the reaction CoI2* → CoI* + I* on Al/Co-terminated CoAl(110) was studied in optB88-vdW//rev-vdW-DF2 (remark: the same calculation in rev-vdW-DF2 missed its lab check), where its activation energy from the adsorbed reactant equals 0.35 eV.
Within DFT (PBEsol), elemental iron (space group Im$\bar{3}$m, no. 229) (under (110)[1$\bar{1}$0] shear, all other stress components relaxed) is found to have an interatomic distance of the Fe-Fe neighbours stretched most by the load at 17.5% strain in shear of 3.088 Å, an interatomic distance of the Fe-Fe neighbours stretched most by the load at 21% strain in shear of 3.153 Å and an interatomic distance of the Fe-Fe neighbours stretched most by the load at 24.5% strain in shear of 3.215 Å.
Within r2SCAN-D4//ωB97X-D3(BJ), the splitting of a free GaH$_3$(NH$_3$) molecule into neutral GaH$_2$(NH$_3$) and H fragments (remark: not checked against measurements) is found to have a bond dissociation energy (BDE) at 0 K of 3.44 eV.
Randomly placed Al atoms on Lu sites in Al2Lu (space group Fd-3m) (5.9 per 100 lattice sites, or 18% of the Lu sites, atoms at rest, averaged over directions) was studied in r2SCAN + Kubo-Greenwood on PBEsol geometries (remark: not checked against measurements), where its residual (zero-temperature) resistivity equals 63.4 micro-ohm cm and its ratio of residual resistivity ρ$_0$ to defect content equals 11 μΩ cm per % of sites.
SiH$_3$(NiPr$_2$) on clean β-Ga$_2$O$_3$(010) (undissociated, 0.73 molecules/nm²) was studied in r2SCAN+rVV10 (remark: partly dissociated, with a bond stretched by over 18%; the surface is metastable, as it has a lower form; at best metastable, as a reacted form is lower in r2SCAN+rVV10), where its total Bader charge summed over the adsorbate atoms, net of nuclear charge equals 0.44 e and its vacuum level shift upon adsorption equals -0.91 eV.
a polar o-phase (Pca21) ZrO$_2$ (111) film with 3 layers of metal ions and vacuum on both sides (polar axis [001], H$_2$O-covered surfaces (4 H$_2$O/46 Å² each)) was studied in r2SCAN+rVV10 (remark: not checked against measurements), where its mean bond distance to the cations for 2-coordinate OH on the positively polarised face equals 2.22 Å, its avg. Bader partial charge of OH (bound to 2 cations, positive polar surface) equals -0.71 e, its mean bond distance to the cations for 3-coordinate OH on the positively polarised face equals 2.31 Å, its avg. Bader partial charge of OH (bound to 3 cations, positive polar surface) equals -0.71 e, its average length of the bond from H$_2$O to its 1 coordinating metal ion at the positive polar termination equals 2.40 Å and its average net Bader charge of 1-fold cation-coordinated H$_2$O at the positive polar surface equals -0.02 e.
Os on the Hf site ($\mathrm{Os_{Hf}}$) in monoclinic hafnium(IV) oxide (spin magnetic moments of 1 and 2 μB in charge states +3 and +2, respectively) was studied in hybrid DFT (HSE06), where its mass-weighted displacement ΔQ between charge states +3 and +2 equals 2.16 amu^½ Å and its maximum displacement of any atom between the q = +3 and q = +2 geometries equals 0.11 Å.
An O atom (bonded to 3 Ga; 2.77 Å from the defect) at an O vacancy (charge +2; the missing O was bonded to 3 Ga; nearest metals Ga at 2.0 Å, Ga at 2.1 Å, Ga at 2.5 Å, In at 3.0 Å and Ga at 3.3 Å) in amorphous In-Ga oxide (In:Ga = 1:5) was studied in DFT (r2SCAN) (remark: not checked against measurements; a learned potential made the glass; without the cell's charged background, about 0.2 eV higher per unit of positive charge; with the core hole its sign may differ), where its O 1s XPS binding energy shift (initial-state approximation) referenced to the mean of all O sites in the defect-free film equals 0.40 eV and its initial-state O 1s core-level shift (CLS) from the same atom's binding energy in the pristine structure equals 0.36 eV.
The reaction HfCp2Cl2 → HfC10H8Cl* + H* + H* + Cl* (in which further bonds part too; HfCp2Cl2 = dichlorobis(cyclopentadienyl)hafnium) on bare W(110) surface (slab cell with a surface area of 1.13 nm²) was studied in optB88-vdW//r2SCAN+rVV10 (remark: r2SCAN+rVV10 missed its lab check on barriers; other bonds change too; the saddle covers only part of the step; the saddle may be that of another motion), where its TS energy relative to separated reactants equals -1.54 eV and its highest barrier measured from an on-path minimum equals 2.25 eV.
an adsorbed SiH$_3$ layer on Sc/Si-terminated ScSi(010) (lattice constants c < a < b) (lateral cell area: 1.16 nm²) was studied in rev-vdW-DF2 (remark: not checked against measurements), where its mean energy of formation per adsorbate from SiH$_4$(g) and H$_2$(g) at 0.9 per nm² equals -0.97 eV, its mean energy of formation per adsorbate from SiH$_4$(g) and H$_2$(g) at 1.7 per nm² equals -0.91 eV, its mean energy of formation per adsorbate from SiH$_4$(g) and H$_2$(g) at 2.6 per nm² equals -0.87 eV, its mean energy of formation per adsorbate from SiH$_4$(g) and H$_2$(g) at 3.4 per nm² equals -0.85 eV, its mean energy of formation per adsorbate from SiH$_4$(g) and H$_2$(g) at 4.3 per nm² equals -0.82 eV and its mean energy of formation per adsorbate from SiH$_4$(g) and H$_2$(g) at 5.2 per nm² equals -0.77 eV.
Within HSE06 on r2SCAN geometries, a Zn atom (bonded to 3 O; 3.05 Å from the defect) at an O vacancy (charge +2; the missing O was bonded to 1 Ga and 2 Zn; nearest metals Zn at 2.1 Å, Zn at 3.1 Å, Zn at 3.3 Å, Zn at 3.4 Å and In at 3.4 Å) in low-density amorphous InGaZnO$_4$ (5.24 g/cm³) (remark: such values missed their lab check; a learned potential made the glass; includes a lasting rearrangement of the glass) is found to have a ⁶⁷Zn quadrupole coupling C_Q (eQV_zz/h) of -54.2 MHz.
Within r2SCAN+rVV10, polar orthorhombic (Pca21) Hf0.5Zr0.5O2 with Gd on 6.25% of the cation sites and compensating vacancies on 1.56% of the O sites (clamped to the polar phase's (001) plane at 0% biaxial strain, in its own lowest orientation, one quasi-random Hf15Zr15Gd2O63 cell) is found to have an effective coordination number of O of 3.4 and an average bond distance of O to its bonded neighbors of 2.141 Å.
Within rev-vdW-DF2//r2SCAN+rVV10, the reaction [C4H9S]* + AlCl3 → Cl* + [C4H9S]AlCl2 at a full inhibitor layer of butanethiol (bound by BuSH → C4H9S* + ½ H2; 5.7 per nm²) on bare Ru(0001) (1.57 nm² cell) (remark: not checked against measurements; the top may be a constrained point on the way into the layer) is found to have a TS energy relative to separated reactants of 1.75 eV.
CoTaSi (space group Pnma, no. 62) (geometry optimized at the r²SCAN level, axis convention b < a < c) was studied in hybrid DFT (HSE06), where its ballistic-limit conductance per cross-sectional area, current crossing the (001) plane equals 0.133 ×10¹⁵ S/m², its ballistic-limit conductance per cross-sectional area, current crossing the (100) plane equals 0.116 ×10¹⁵ S/m², its ballistic-limit conductance per cross-sectional area, current crossing the (010) plane equals 0.172 ×10¹⁵ S/m², its ballistic-limit conductance per cross-sectional area, current crossing the (110) plane equals 0.159 ×10¹⁵ S/m², its ballistic-limit conductance per cross-sectional area, current crossing the (101) plane equals 0.127 ×10¹⁵ S/m² and its ballistic-limit conductance per cross-sectional area, current crossing the (011) plane equals 0.165 ×10¹⁵ S/m².
the reaction Ti(CH3CH(CH3)O)2* → Ti(CH3CH(CH3)O)* + CH3CH(CH3)O* on Al-terminated γ-TiAl(110) was studied in harmonic transition-state theory on r2SCAN+rVV10//rev-vdW-DF2 (remark: the same calculation in rev-vdW-DF2 missed its lab check on barriers; the energy of spin polarization is rev-vdW-DF2's; the slab's lower magnetic state isn't used), where its base-10 logarithm of the forward reaction rate constant in s⁻¹ at 200 °C equals -2.1, its base-10 logarithm of the forward reaction rate constant in s⁻¹ at 300 °C equals 0.6, its base-10 logarithm of the forward reaction rate constant in s⁻¹ at 400 °C equals 2.5 and its log10 of the backward rate constant in site⁻¹ s⁻¹ at 300 °C and unit coverages equals 8.4.
Within DFT (r2SCAN), an O atom (bonded to 2 Ga and 1 Zn; 3.21 Å from the defect) at interstitial H (charge -1; as H on metal; nearest metals Zn at 1.6 Å, In at 1.9 Å, Ga at 2.8 Å, In at 2.9 Å and In at 2.9 Å) in amorphous In-Ga-Zn-O (In:Ga:Zn = 1:2:1) (remark: not checked against measurements; a learned potential made the glass; usually not the lowest form at this charge; without the cell's charged background, about 0.2 eV higher per unit of positive charge; with the core hole its sign may differ) is found to have an O 1s XPS binding energy shift (initial-state approximation) referenced to the mean of all O sites in the defect-free film of -0.26 eV and an initial-state O 1s core-level shift (CLS) from the same atom's binding energy in the pristine structure of -0.09 eV.
Within HSE06 (partly with r2SCAN force constants) + T-matrix and Boltzmann transport, As on the Sn site ($\mathrm{As_{Sn}}$) in rutile tin(IV) oxide (space group P4$_2$/mnm, no. 136) (charge state +1, free-carrier scattering neglected, defect concentration 1 × 10²⁰ cm⁻³) (remark: the same calculation in r2SCAN missed its lab check on dopants that give free carriers; the defect's scattering is probably a little low) is found to have a phonon thermal conductivity normal to the c-axis at room temperature of 35.3 W m⁻¹ K⁻¹ and a lattice thermal conductivity along the c axis at room temperature of 52.0 W m⁻¹ K⁻¹.
Tricarbonyl(trimethylenemethane)ruthenium adsorbed on a full inhibitor layer of trichloro(propyl)silane (bound by Si(nPr)Cl3 → SiC3H7Cl2* + Cl*; 2.0 per nm²) on bare Cu(111) (1.48 nm² cell, gas at 10 Pa) was studied in transition-state theory on r2SCAN+rVV10 (remark: not checked against measurements; with estimated vibrations), where its log₁₀ of the equilibrium fractional surface coverage of the undissociated molecule at 250 °C, reactions excluded equals -9.0.
Within PBEsol ΔSCF on r2SCAN+rVV10 geometries, a C atom (in C7H20NSi, which has no bond to the surface; bonded to 3 H and Si; one of 3 alike) of reacted SiMe3(NEt2) (turned into C7H20NSi (with H from the slab, with no bond to the surface)) on amorphous SiO$_2$ surface with OH at an areal density of 4.1 nm⁻² (at a coverage of 0.69/nm²) (remark: not checked against measurements; one small patch, and a learned potential made the glass; the surface is metastable, as it has a lower form; other products may be lower) is found to have a core-level C 1s binding-energy shift (relative to C bonded to 3 H and Si in gaseous SiMe3(NEt2)) of 0.46 eV.
the gas-phase reaction MnCp(CO)2(N2) → MnCp(CO)2 + N2 was studied in PBE0-D3(BJ), where its d$_{reactant}$(Mn-N), leaving ligand equals 1.845 Å, its cumulative Wiberg-Mayer bond order of the leaving ligand to the remaining fragment equals 0.59, its relaxed force constant of the dissociating bond equals 226 N/m, its Σq_Bader over the atoms of the leaving ligand, reactant state equals -0.22 e and its vertical bond dissociation energy, electronic energy only equals 142 kJ mol⁻¹.
Within detailed balance with unit sticking on rev-vdW-DF2, C2H6 adsorbed on Mo/Si-terminated tetragonal MoSi2(110) (remark: this method missed its lab check on binding energies) is found to have a log10 of the thermal desorption rate constant k$_{des}$ in s⁻¹ at 200 °C of 11.1, a log10 of the thermal desorption rate constant k$_{des}$ in s⁻¹ at 300 °C of 11.7 and a log10 of the thermal desorption rate constant k$_{des}$ in s⁻¹ at 400 °C of 12.0.
a single Au adatom on free-standing pristine monolayer h-BN under 6% biaxial tensile strain (adsorption configuration, supercell of 72 atoms excluding the adatom) was studied in HSE06+rVV10 on r2SCAN+rVV10 geometries, where its ε$_{HOMO}$ relative to E$_{vac}$ on the atom's side equals -5.25 eV and its lowest unoccupied eigenvalue aligned to the electrostatic vacuum potential on the atom's side equals -3.35 eV.
the fcc Ir(111) / 6.9 F atoms per nm² / fcc Ir(111) junction (listed from the bottom up, close-packed rows parallel, the two leads aligned) was studied in DFT (r2SCAN) (remark: an idealized interface; a lower structure may exist), where its σ$_{Bader}$(F) equals -4.3 e/nm².
Within scalar-relativistic r2SCAN, a pair of neutral Ni and Os atoms in vacuum (lowest-lying state found, unrestricted orbitals) (remark: spin-contaminated, so the true ground state's may differ) is found to have a net number of unpaired spins at a separation of 0.6 Å of 2.
Within r2SCAN+rVV10//rev-vdW-DF2, CO adlayer/C49-TiSi$_2$(021) (Si-terminated, a < c < b) (lateral cell area: 1.36 nm²) (remark: not checked against measurements) is found to have an average adsorption energy per adsorbate at a coverage of 0.7 nm⁻² (negative if bound) of -1.14 eV, an average adsorption energy per adsorbate at a coverage of 2.2 nm⁻² (negative if bound) of -1.16 eV, an average adsorption energy per adsorbate at a coverage of 3.7 nm⁻² (negative if bound) of -1.17 eV, an average adsorption energy per adsorbate at a coverage of 5.9 nm⁻² (negative if bound) of -1.15 eV, an average adsorption energy per adsorbate at a coverage of 7.4 nm⁻² (negative if bound) of -1.14 eV and an average adsorption energy per adsorbate at a coverage of 9.6 nm⁻² (negative if bound) of -0.97 eV.
P substituting for one Si atom at a depth of 4.4 Å in Si-terminated tetragonal WSi$_2$(112) was studied in RPBE on rescaled rev-vdW-DF2 geometries (remark: the same calculation in rev-vdW-DF2 missed its lab check on pure metals), where its substitution energy E$_{sub}$ with PH$_3$ gas minus 3/2 H$_2$ as the P reservoir and solid Si as the Si reservoir equals 0.24 eV.
Within hybrid DFT (HSE06), Ge on Si's site next to interstitial Fe in diamond cubic Si (space group Fd-3m) (charge +1, spin 3/2, about Cs symmetry, nucleus: Si with 4 Si at 2.36 to 2.43 Å and 1 Fe at 2.68 Å, 2.68 Å from the atom with the most spin) (remark: the isotropic part lacks core polarization) is found to have a ²⁹Si HFC A$_{xx}$ (principal value of smallest magnitude) of -4.14 MHz, a ²⁹Si A-tensor principal component of second-largest magnitude of -4.73 MHz and a largest-magnitude principal value of the ²⁹Si hyperfine tensor of -8.25 MHz.
Within r2SCAN-D4//ωB97X-D3(BJ), electron-attachment-induced dissociation of gaseous SiF into F⁻ and a neutral silicon atom (remark: not checked against measurements) is found to have a reaction threshold energy from thermochemistry at 0 K of 2.75 eV.
an isolated Kr atom on a free-standing pristine graphene sheet (at the saddle point for passage through the sheet) was studied in r2SCAN+rVV10 (remark: bonds of the sheet break open), where its perpendicular distance to the sheet mid-plane equals 0.46 Å, its Bader charge q on the Kr atom equals 0.38 e, its distance from the guest Kr to the nearest C atom in the sheet equals 1.90 Å, its hole enlargement (displacement away from the guest in the sheet plane, averaged over the nearest atoms) equals 0.19 Å, its maximum atomic displacement in the sheet equals 2.74 Å and its energy penalty for distortion of the host sheet equals 15.39 eV.
gaseous Os(OH)3 (name: trihydroxoosmium) was studied in ωB97M-V//ωB97X-D3(BJ) (remark: not checked against measurements), where its vertical ionization energy equals 8.19 eV, its adiabatic ionization potential equals 7.89 eV and its vertical electron affinity equals 0.93 eV.
the aqueous cleavage of the Si-H bond of Si(AsH2)(SiH3)(OH)-H (a cluster model of silicon with arsenic) by OH⁻ (1 M etchant, 3 more waters treated explicitly, associative channel) was studied in ωB97M-V/C-PCM//B3LYP-D4 (remark: this method missed its lab check; the change with temperature is unreliable), where its log10 of the reaction rate per bond in 1/s from the Eyring equation at 80 °C with 1 M etchant equals 5.3.
Co on Ti's site in Ti2N (space group P42/mnm) was studied in optB86b-vdW on r2SCAN geometries, where its atomic magnetic moment of cobalt equals 0.0 μ_B.